Formula	Case	Theory	Remark	Shortest bond from adsorbate C to surface Mo [Å]
C adatom on the Mo(321) surface with an initial CO areal density of 9.0 nm⁻²	slab area 1.11 × 10⁻¹⁴ cm² per cell	rev-vdW-DF2	the surface itself rearranges; the layer has a lower arrangement that the search missed; the search may have missed a lower arrangement of the layer	2.01